Computed values

- ScPtAuIn (#216): r2SCAN average net Bader charge per Sc atom 1.68 e, average net Bader charge per Pt atom -1.34 e, average net Bader charge per Au atom -0.99 e, average net Bader charge per In atom 0.66 e
- Co₂Cu (#164): r2SCAN average net Bader charge per Co atom 0.03 e, average net Bader charge per Cu atom -0.05 e
- Sn₂(PO₄)₂(SO₄) (#9): r2SCAN average net Bader charge per Sn atom 2.80 e, average net Bader charge per P atom 3.93 e, average net Bader charge per S atom 4.17 e, average net Bader charge per O atom -1.47 e
- NbFeCoIn (F-43m): r2SCAN average net Bader charge per Nb atom 0.87 e, average net Bader charge per Fe atom -0.38 e, average net Bader charge per Co atom -0.49 e, average net Bader charge per In atom 0.00 e
- Ti2Nb3Pd (P-1): r2SCAN average net Bader charge per Ti atom 0.83 e, average net Bader charge per Nb atom -0.06 e, average net Bader charge per Pd atom -1.50 e
- AgRuF7 (P21/c): r2SCAN average net Bader charge per Ag atom 1.33 e, average net Bader charge per Ru atom 2.53 e, average net Bader charge per F atom -0.55 e
- La3Pd2CuAl3 (P-62m): r2SCAN average net Bader charge per La atom 1.37 e, average net Bader charge per Pd atom -1.45 e, average net Bader charge per Cu atom -1.66 e, average net Bader charge per Al atom 0.16 e
- Rb₃La₃NpSe₈ (#166): r²SCAN+rVV10 average net Bader charge per Rb atom 0.80 e, average net Bader charge per La atom 1.86 e, average net Bader charge per Np atom 1.93 e, average net Bader charge per Se atom -1.24 e
- Tl₃Cd₂NiF₉ (#164): r²SCAN+U average net Bader charge per Tl atom 0.89 e, average net Bader charge per Cd atom 1.50 e, average net Bader charge per Ni atom 1.50 e, average net Bader charge per F atom -0.79 e
- Ba₂RhCuGa₆ (#166): r2SCAN average net Bader charge per Ba atom 1.21 e, average net Bader charge per Rh atom -0.99 e, average net Bader charge per Cu atom -0.46 e, average net Bader charge per Ga atom -0.16 e
- Cu₂FeO₄ (#141): r²SCAN+U average net Bader charge per Cu atom 1.26 e, average net Bader charge per Fe atom 1.83 e, average net Bader charge per O atom -1.09 e
- K₂CaYbSb₂ (#115): r²SCAN+rVV10 average net Bader charge per K atom 0.76 e, average net Bader charge per Ca atom 1.35 e, average net Bader charge per Yb atom 1.25 e, average net Bader charge per Sb atom -2.06 e